* Tl (Fm-3m, No. 225), +3% [001]/[110] shear strain: WC density of electronic states g(E) within roughly 0.2 eV on either side of the Fermi level 0.547 states/eV per atom, Fermi-surface average of vF 11.45 10⁵ m/s, E(ε) − E(0) 0.311 meV per atom, σ_shear 0.210 GPa
* TiNbN2 (C2/m, No. 12), ε_[010] = -1.5%, uniaxial: AM05 density of electronic states g(E) within roughly 0.2 eV on either side of the Fermi level 0.419 states/eV per atom, E(ε) − E(0) 2.761 meV per atom, uniaxial normal stress (compression negative) -5.684 GPa
* TaVB2 (R-3m, No. 166), in the TaVC2 lattice: DFT-LDA density of electronic states g(E) within roughly 0.2 eV on either side of the Fermi level 0.235 states/eV per atom, Fermi-surface average of vF 4.953 10⁵ m/s
* Mg3Au (P63/mmc, No. 194), +1.6% (0001) biaxial strain, out-of-plane dimension fixed: r2SCAN+D3(BJ) density of electronic states g(E) within roughly 0.2 eV on either side of the Fermi level 0.299 states/eV per atom
* rock-salt ZrN (Fm-3m): rev-vdW-DF2 density of electronic states g(E) within roughly 0.2 eV on either side of the Fermi level 0.331 states/eV per atom, Fermi-surface average of vF 10.27 10⁵ m/s
* Ni4N (P-43m, No. 215): GGA-PBEsol density of electronic states g(E) within roughly 0.2 eV on either side of the Fermi level 0.925 states/eV per atom
* MnNi2In (Fm-3m), on the lattice of MnCu2In: GGA-PBE density of electronic states g(E) within roughly 0.2 eV on either side of the Fermi level 0.740 states/eV per atom, Fermi-surface average of vF 4.516 10⁵ m/s, spin polarisation in the vicinity of the Fermi level -36.27 %, modulus of rigidity (Hill average) 24.94 GPa, polycrystalline Young's modulus (Hill) 68.65 GPa, second-order elastic constant C11 100.2 GPa
* V6AlSb (Pm-3, No. 200), in the Nb6AlSb lattice: WC density of electronic states g(E) within roughly 0.2 eV on either side of the Fermi level 1.617 states/eV per atom
* AuIn (Cmmm, No. 65), under 3 GPa pressure: PW91 density of electronic states g(E) within roughly 0.2 eV on either side of the Fermi level 0.265 states/eV per atom, Fermi-surface average of vF 13.02 10⁵ m/s
* Pt2Si (P-62m), +2.4% uniaxial strain along [0001]: GGA-PBEsol density of electronic states g(E) within roughly 0.2 eV on either side of the Fermi level 0.215 states/eV per atom
* Pb2GeSn (P-4m2, No. 115): vdW-DF-cx density of electronic states g(E) within roughly 0.2 eV on either side of the Fermi level 0.210 states/eV per atom, Fermi-surface average of vF 6.405 10⁵ m/s, modulus of rigidity (Hill average) 14.67 GPa, polycrystalline Young's modulus (Hill) 38.88 GPa, second-order elastic constant C11 59.04 GPa, second-order elastic constant C12 20.91 GPa
* CuO (P42/mmc, No. 131), (001) plane strained biaxially by -1.5%: vdW-DF-cx density of electronic states g(E) within roughly 0.2 eV on either side of the Fermi level 0.543 states/eV per atom, Fermi-surface average of vF 3.057 10⁵ m/s, E(ε) − E(0) 2.768 meV per atom, mean biaxial stress (tension positive) -2.944 GPa